DFT results

F-43m CdTe host with indium incorporated at 3.12% of the cadmium lattice positions (4.5×10²⁰ cm⁻³), ordered array of neutral impurities with -43m local symmetry, at the pure host's r2SCAN+rVV10 lattice parameters | r²SCAN (remark: not checked against measurements) | avg. NN bond length at the In atom: 2.930 Å | In off-center displacement: 0.00 Å | total moment μ_tot per dopant: 0.88 μ_B | mean nearest-neighbour distance at the substitution site in the pristine host: 2.822 Å